r2SCAN+rVV10 run on C6H5BrN2 (No. 14) finished: electric field gradient Vzz at Br = 5.93 ×10²¹ V/m², asymmetry parameter of the electric field gradient at Br = 0.21, magnitude of CQ(Br) = 44.3 MHz, maximum bromine nuclear quadrupole resonance (NQR) frequency = 22.3 MHz